Calculated properties

At the r²SCAN level, amorphous Al0.8Si0.2O1.37N0.15 on GaAs (remark: a learned potential made the glass; this method failed its lab check) shows a density ρ of the insulating film of 2.799 g/cc and an ion-clamped dielectric constant of the insulator of 2.702.

At the HSE06 level, p-type transport in delafossite PrCuO2 shows a thermoelectric power at 600 K and a carrier density of 1e+18 cm⁻³ of 826 μV/K, a thermoelectric power at 600 K and a carrier density of 1e+19 cm⁻³ of 628 μV/K, a thermoelectric power at 600 K and a carrier density of 1e+20 cm⁻³ of 430 μV/K and a thermoelectric power at 600 K and a carrier density of 1e+21 cm⁻³ of 232 μV/K.

At the r²SCAN with spin–orbit coupling level, In1 Sc1 Se2 (R-3m) (remark: The undoped crystal's own electrons and holes change the coefficient by 10 μV/K or more up to 10¹⁹ per cm³ at 600 K and up to 10¹⁹ at 900 K, and the second set's often at heavier doping and lower temperature too. Those values hang on the gap, and on giving electrons and holes the same relaxation time. r2SCAN usually makes a gap too narrow. HSE06 gives these bands a gap of 0.45 eV) shows an undoped thermopower at 300 K with ∇T along a of 4 μV/K.

According to r²SCAN with spin–orbit coupling, Ca1 Cu1 Se1 Te2 Y1 (Cmcm) (remark: The undoped crystal's own electrons and holes change the coefficient by 10 μV/K or more up to 10¹⁹ per cm³ at 900 K, and the second set's often at heavier doping and lower temperature too. Those values hang on the gap, and on giving electrons and holes the same relaxation time. r2SCAN usually makes a gap too narrow. HSE06 gives these bands a gap of 1.01 eV) has an intrinsic carrier concentration ni at T = 300 K of 1.9e+13 cm⁻³.

According to r²SCAN+rVV10 with HSE06 band edges, a film of Pt(100) on PbClF(001) (remark: this method failed a lab check: a barrier's change between two metals on one substrate) has a barrier height ΦBn of 1.45 eV.

According to r²SCAN+U shifted to the HSE06 gap, Ba4 O12 Ti3 U1 (I4/mmm) has a direct absorption onset at α = 10 μm⁻¹ of 2.10 eV.

According to r²SCAN, MoCrIr2 (P4/mmm) has an EFG Vzz (Ir) of 7.87 ×10²¹ V/m², an EFG asymmetry (Ir) of 0.00, an Ir NQCC (absolute value) of 155 MHz and a highest-frequency Ir NQR line of 77.7 MHz.

According to r²SCAN with HSE06 band edges, substitutional tin on the bismuth site in Bi2 O6 Se1 (Ccce) (reservoirs: phases into which the host would decompose) (remark: further charges may be stable) has a defect formation energy at the valence band maximum (q = +1) of 0.51 eV.

According to r²SCAN+U, Eu1 Tl3 (P6_3/mmc) has a Weiss temperature θW of -66 K.

At the GW (G0W0@r²SCAN) level, Cu2 Ge1 Se4 Sr1 (Ama2) shows a computed band gap Eg of 1.76 eV.

According to HSE06 with spin–orbit coupling, p-type transport in 6H-CdI2 (P3m1) has a thermoelectric power at 300 K and a carrier density of 1e+18 cm⁻³ of 523 μV/K, a thermoelectric power at 300 K and a carrier density of 1e+19 cm⁻³ of 332 μV/K, a thermoelectric power at 300 K and a carrier density of 1e+20 cm⁻³ of 187 μV/K and a thermoelectric power at 300 K and a carrier density of 1e+21 cm⁻³ of 78 μV/K.

According to r²SCAN+U, Ba2 O9 V3 (P2_1) has a r.m.s. amplitude of vibration of oxygen parallel to the a axis at 298 K of 0.119 angstrom, a √⟨u_b²⟩ of O at 298 K of 0.118 angstrom and an rms displacement of O along c at 298 K of 0.113 angstrom.

At the HSE06 with spin–orbit coupling level, p-type transport in Ca2 Ge1 S4 (Pnma) shows a maximum PF/τ at 900 K of 25 ×10¹⁰ W/(m K² s).

According to r²SCAN with spin–orbit coupling, Ti2Te3 (R-3) has a MAE per unit volume of -0.061 MJ/m³ and an E_MAE of -0.032 meV per magnetic atom.

According to r²SCAN+rVV10, F6 Hg3 U1 (P-31m) has a luminous transmittance of a 10 nm thick film of 73 %.

At the r²SCAN with spin–orbit coupling level, Mn1 Ru2 Ti3 (P4/mmm) shows a MAE per unit volume of -0.24 MJ/m³ and an E_MAE of -0.13 meV per magnetic atom.

At the r²SCAN with spin–orbit coupling level, Eu1 H4 Mg1 (Cmc2_1) shows a MAE per unit volume of 1.00 MJ/m³, an E_MAE of 0.44 meV per magnetic atom, an anisotropy field Ba of 2.2 T, a magnetic hardness parameter κ of 0.96 and a theoretical (BH)_max of 269 kJ/m³.

According to r²SCAN, Au1 Fe2 Hf3 (P4/mmm) has an EFG Vzz (Au) of -19.7 ×10²¹ V/m², an EFG asymmetry (Au) of 0.00, an Au NQCC (absolute value) of 260 MHz and a highest-frequency Au NQR line of 130 MHz.

According to r²SCAN with HSE06 band edges, an oxygen vacancy in Ba2 Mg1 O7 Si2 (C2/c) (at (0.2, 0.16, 0.77), Wyckoff 8f) (remark: further charges may be stable) has an E_ZPL (hole capture, initial charge 0) of 3.13 eV.

According to r²SCAN, the 197Au Mössbauer parameters of Au1 Ge13 P1 Si17 (Pm) has a quadrupolar splitting for Au of -2.77 mm/s, an EFG Vzz (Au) of -25.9 ×10²¹ V/m² and an EFG asymmetry (Au) of 0.21.

At the r²SCAN level, LiSrP (P63/mmc) shows a polaron effective mass mp* (holes) of 0.67 m₀.

According to r²SCAN, Fe2 Pd1 Zr3 (P4/mmm) has a mean spins by Hirshfeld partitioning (Fe) of 1.70 μB.

According to r²SCAN, the 197Au Mössbauer parameters of Au2 Sn1 Zn2 (P4/mbm) has a quadrupolar splitting for Au of -1.64 mm/s, an EFG Vzz (Au) of -14.5 ×10²¹ V/m² and an EFG asymmetry (Au) of 0.66.

According to r²SCAN+rVV10 shifted to the HSE06 gap, Ac1 Cs4 O4 (C2/m) has an α_direct at λ = 589 nm of 3.7 per μm.

According to r²SCAN, MoCrFe (Imma) has a Weiss temperature θW of -92 K.

At the r²SCAN level, the 193Ir Mössbauer parameters of Ir1 Nb1 Ta6 (Cmmm) shows a quadrupolar splitting for Ir of 0.33 mm/s, an EFG Vzz (Ir) of 2.07 ×10²¹ V/m² and an EFG asymmetry (Ir) of 0.37.

According to GW (G0W0@r²SCAN), MgAgAs-type ErPtSb (remark: 4f levels left out) has a computed band gap Eg of 0.41 eV.

According to r²SCAN, GdCoOsSi2 (I-4m2) has an EFG Vzz (Os) of 4.88 ×10²¹ V/m², an EFG asymmetry (Os) of 0.01, an Os NQCC (absolute value) of 101 MHz and a highest-frequency Os NQR line of 50.7 MHz.

At the r²SCAN with HSE06 band edges level, substitutional iron on the antimony site in Ba1 Cl1 O2 Sb1 (Cmcm) (at the chemical potential limit most favorable to the defect) shows a defect formation energy at the valence band maximum (q = +1) of 0.12 eV and a defect formation energy at the valence band maximum (q = 0) of 0.56 eV.

At the r²SCAN+rVV10 level, Bi2 Cs4 Hg2 Zn1 (C2/m) shows a Hg NQCC (absolute value) of 358 MHz and a highest-frequency Hg NQR line of 179 MHz.

At the r²SCAN level, Al2 Sr8 Zn1 (C2/m) shows an Al NQCC (absolute value) of 5.38 MHz and a highest-frequency Al NQR line of 1.49 MHz.

According to r²SCAN, Al1 Au1 Li1 (P6_3/mmc) has an EFG Vzz (Au) of 16.1 ×10²¹ V/m², an EFG asymmetry (Au) of 0.00, an Au NQCC (absolute value) of 213 MHz and a highest-frequency Au NQR line of 106 MHz.